Computed values

formula	case	theory	formation energy ΔEf with the Fermi level at the center of the bandgap [eV]
zinc-blende CdTe	substitutional N impurity at the Te site, at the defect's most favorable μ limit	r²SCAN+rVV10 with HSE06 band edges	2.82